Task: estimate the DFT (r2SCAN) result for Y<sub>20</sub>Al<sub>19</sub>B<sub>18</sub> (space group P-3m1, No. 164).
Answer: formation enthalpy -0.56 eV/atom

Task: estimate the r2SCAN+rVV10 result for SnPo (space group Fm-3m, No. 225).
Answer: magnetic moment 0.00 μB per atom

Q: What does DFT (r2SCAN) give for Tl4Al3Si3O12Cl (space group P-43n)?
A: The magnetic moment is 0.00 μB per atom.

Q: What does DFT (r2SCAN) give for ordered Mg<sub>0.5</sub>Cd<sub>0.5</sub>Ag (space group Fm-3m, No. 225)?
A: The electrical resistivity due to phonon scattering at 300 K in the direction of highest conductivity, calculated with r²SCAN is 4.48 μΩ cm.

Q: What does DFT (r2SCAN) give for double perovskite Ca<sub>2</sub>AlTaO<sub>6</sub>?
A: The crystallographic density D<sub>x</sub> is 5.77 g/cm³, the formation energy with respect to competing phases is -31 meV per atom and the cohesive energy per atom is 6.64 eV/atom.

Task: estimate the DFT (r2SCAN) result for Li<sub>6</sub>Zr<sub>4</sub>S<sub>11</sub> (space group C2/m, No. 12).
Answer: ion-clamped dielectric constant 6.91, lowest optical phonon frequency ω<sub>opt</sub>(Γ) 39 cm-1, maximum zone-center phonon frequency with LO-TO splitting 426 cm-1 and mean polar phonon frequency 136 cm-1

Task: estimate the DFT-PBEsol result for Y<sub>4</sub>H<sub>5</sub> (space group P-42m, No. 111).
Answer: PBEsol (∂P/∂T)_V at 300 K 1.33 MPa/K and absolute value of the average CLTE at 300 K, calculated with PBEsol 6.9 ×10⁻⁶ K⁻¹

Task: estimate the DFT (r2SCAN) result for Ba(N<sub>3</sub>)<sub>2</sub> (space group C2/m, No. 12).
Answer: ion-clamped dielectric constant 2.77, lowest optical phonon frequency ω<sub>opt</sub>(Γ) 117 cm-1 and maximum zone-center phonon frequency with LO-TO splitting 2252 cm-1

Q: What does DFT-PBEsol give for CsAu<sub>3</sub> (space group R-3m, No. 166)?
A: The crystallographic density D<sub>x</sub> is 9.90 g/cm³ and the electronic DOS g(E<sub>F</sub>) is 0.29 per eV per atom.

Q: What does DFT (r2SCAN) give for Pt<sub>3</sub>GeSi<sub>5</sub> (space group Imm2, No. 44)?
A: The magnetic moment is 0.00 μB per atom.

Task: estimate the a symmetry test for piezoelectricity result for ilmenite MgTiO<sub>3</sub>.
Answer: absolute c-axis piezoelectric strain coefficient d<sub>33</sub> 0.0 pC/N, max. k_t² 0.0 %, maximum longitudinal piezoelectric coefficient d<sub>33</sub> 0.0 pC/N, maximum longitudinal piezoelectric stress coefficient 0.00 C m⁻², max. clamped-film piezoelectric constant e31,f 0.00 C m⁻² and maximum piezoelectric voltage constant g<sub>33</sub> 0 mV m/N

Task: estimate the DFT (r2SCAN) result for half-Heusler NbIrSn.
Answer: atomic volume 19.9 Å^3/atom

Task: estimate the at 0 K, the Pockels tensor result for ThZr(CN<sub>2</sub>)N<sub>2</sub> (space group P-3m1, No. 164).
Answer: max. clamped EO coefficient r<sub>ij</sub> 0.00 pm/V, highest ratio of constant-strain n³r to relative permittivity along the field 0.00 pm/V and maximum clamped electro-optic figure of merit n³r 0.0 pm/V

Task: estimate the r2SCAN+rVV10, quasi-harmonic to first order result for LaTeCl (space group P4/nmm, No. 129).
Answer: r2SCAN-calculated average linear thermal expansivity at T = 300 K 13.7 ×10⁻⁶ K⁻¹, average linear thermal expansion coefficient from 300 to 1000 K calculated with r2SCAN 14.0 ×10⁻⁶ K⁻¹, thermodynamic Gruneisen parameter γ<sub>th</sub> at T = 300 K from the r2SCAN meta-GGA 1.80 and r2SCAN thermal pressure coefficient at 300 K 2.53 MPa/K

Task: estimate the r2SCAN+rVV10 result for RbPd<sub>4</sub>S<sub>2</sub> (space group Cmmm, No. 65) (remark: the magnetic order is undecided).
Answer: maximum local moment m<sub>max</sub> 0.08 μB, saturation magnetization 0.04 T, absolute value of the spin polarization at E<sub>F</sub> 10 % and E(lowest non-FM order) − E(FM) 1 meV per magnetic atom

Q: What does DFT (r2SCAN) give for CsLuGeO<sub>4</sub> (space group Pna2<sub>1</sub>, No. 33)?
A: The ion-clamped dielectric constant is 2.73, the lowest optical phonon frequency ω<sub>opt</sub>(Γ) is -58 cm-1 and the maximum zone-center phonon frequency with LO-TO splitting is 919 cm-1.

Q: What does hybrid DFT (HSE06) give for CsLiZrSe<sub>3</sub> (space group Cmcm, No. 63)?
A: The computed band gap is 1.64 eV.

Task: estimate the r2SCAN+rVV10 result for ordered Mg<sub>0.5</sub>Hg<sub>0.5</sub>PS<sub>3</sub> (space group R3, No. 146).
Answer: crystallographic density D<sub>x</sub> 3.72 g/cm³ and formation energy with respect to competing phases 11 meV per atom

Q: What does linear response in PBEsol give for ZrBeB (space group Immm)?
A: The electron-phonon coupling parameter λ<sub>el</sub>-ph is 0.38.

Q: What does r2SCAN+rVV10 give for LaCuSi3 (space group I4mm)?
A: The formation enthalpy is -0.44 eV/atom.

Q: What does r2SCAN+rVV10 give for NbVS<sub>4</sub>Br<sub>4</sub> (space group C2, No. 5)?
A: The crystallographic density D<sub>x</sub> is 4.17 g/cm³, the formation energy with respect to competing phases is 27 meV per atom and the cohesive energy per atom is 3.89 eV/atom.

Q: What does DFT (r2SCAN) give for TaReSi (space group P-62m)?
A: The crystallographic density D<sub>x</sub> is 14.84 g/cm³, the formation energy with respect to competing phases is 22 meV per atom, the cohesive energy per atom is 7.25 eV/atom and the electronic DOS g(E<sub>F</sub>) is 0.73 per eV per atom.

Q: What does DFT-PBEsol give for ZrAu<sub>2</sub>Zn (space group Fm-3m, No. 225)?
A: The crystallographic density D<sub>x</sub> is 13.15 g/cm³ and the electronic DOS g(E<sub>F</sub>) is 0.39 per eV per atom.

Q: What does hybrid DFT (HSE06) give for Li<sub>3</sub>InTe<sub>2</sub>I<sub>2</sub> (space group R-3m, No. 166)?
A: The computed band gap is 0.76 eV.